crystal & case & theory & remark & energy relative to the polar orthorhombic Pca2_1 film [meV per formula unit] \\
\hline
Mg-doped tetragonal (P42/nmc) ZrO$_2$ with Mg on 3.12% of cation sites and compensating vacancies on 1.56% of O sites & epitaxially strained to the (001) plane of the polar phase at -3% biaxial strain, in its own lowest-energy orientation, single Zr$_{31}$MgO$_{63}$ SQS & r2SCAN+rVV10 & this method missed its lab check & -19.8 \\